DFT results

Task: estimate the DFT-LDA result for polar orthorhombic (Pca21) ZrO2 with Lu on 6.25% of the cation sites and Nb on 6.25% of the cation sites (stress-free, one quasi-random Zr28Lu2Nb2O64 cell, uniform polarization reversal with the polar and spacer layers swapping roles) (remark: not checked against measurements).
Answer: energy of the reversed state relative to the start, with the dopants left in place -0.8 meV per formula unit and spontaneous polarization (half the charge switched along c) 56.7 μC/cm²

Q: What does DFT-LDA give for polar orthorhombic (Pca21) HfO2 with Ba on 9.38% of the cation sites and compensating vacancies on 4.69% of the O sites (stress-free, one quasi-random Hf29Ba3O61 cell, uniform polarization reversal with the polar and spacer layers swapping roles) (remark: not checked against measurements; a more distorted form of the stress-free polar phase is lower; includes an atom's hop to another site)?
A: The energy of the reversed state relative to the start, with the dopants left in place is 11.3 meV per formula unit and the spontaneous polarization (half the charge switched along c) is 41.9 μC/cm².

Task: estimate the r2SCAN meta-GGA result for polar orthorhombic (Pca21) ZrO2 with Ga on 3.12% of the cation sites and Ta on 3.12% of the cation sites (σ = 0, one Zr30GaTaO64 SQS supercell, coherent polarization reversal with polar/spacer layer exchange) (remark: not checked against measurements).
Answer: energy of the reversed state relative to the start, with the dopants left in place -1.2 meV per formula unit and spontaneous polarization (half the charge switched along c) 48.6 μC/cm²

Task: estimate the r²SCAN+rVV10 result for Pca2₁ HfO2 with 6.25% Sr on cation sites, compensated by vacancies on 3.12% of O sites (σ = 0, one Hf30Sr2O62 SQS supercell, coherent polarization reversal with polar/spacer layer exchange) (remark: not checked against measurements).
Answer: energy of the reversed state relative to the start, with the dopants left in place 56.6 meV per formula unit and spontaneous polarization (half the charge switched along c) 43.9 μC/cm²

Task: estimate the r²SCAN+rVV10 result for Hf0.5Zr0.5O2 in the polar orthorhombic Pca2_1 structure with Al replacing 12.5% and Ge replacing 6.25% of the cations, charge-balanced by vacancies on 3.12% of the O sites (σ = 0, one Hf13Zr13Al4Ge2O62 SQS supercell, coherent polarization reversal with polar/spacer layer exchange) (remark: not checked against measurements; the polar phase is strongly distorted).
Answer: energy of the reversed state relative to the start, with the dopants left in place -20.2 meV per formula unit and spontaneous polarization (half the charge switched along c) 35.1 μC/cm²

Q: What does r2SCAN meta-GGA give for Pca2₁ ZrO2 with 9.38% Mn on cation sites, compensated by vacancies on 4.69% of O sites (unstressed, one Zr29Mn3O61 SQS, uniform polarization inversion, polar → tetragonal → reversed polar) (remark: not checked against measurements; a more distorted form of the stress-free polar phase is lower; an electronic state is unsure; the tetragonal structure is no minimum here, so the path may pass by others)?
A: The energy of the reversed state relative to the start, with the dopants left in place is 9.2 meV per formula unit and the spontaneous polarization (half the charge switched along c) is 40.2 μC/cm².

Task: estimate the DFT-LDA result for polar orthorhombic (Pca21) HfO2 with Ce on 12.5% of the cation sites, with the dopants filling adjacent cation planes in turn, normal to the polar phase's b axis (stress-free, Hf28Ce4O64 cell, uniform polarization reversal with the polar and spacer layers swapping roles) (remark: not checked against measurements).
Answer: energy of the reversed state relative to the start, with the dopants left in place 0.0 meV per formula unit and spontaneous polarization (half the charge switched along c) 49.7 μC/cm²

Q: What does r2SCAN meta-GGA give for Hf0.5Zr0.5O2 (Pca2₁) doped with Ti at 6.25% of the cation sublattice ((001) layer under equibiaxial strain of +2%, one Hf15Zr15Ti2O64 special quasi-random cell, domain-wall-free polarization reversal through the tetragonal phase) (remark: not checked against measurements; the tetragonal structure is no minimum here, so the path may pass by others)?
A: The energy of the reversed state relative to the start, with the dopants left in place is 3.3 meV per formula unit and the spontaneous polarization (half the charge switched along c) is 39.2 μC/cm².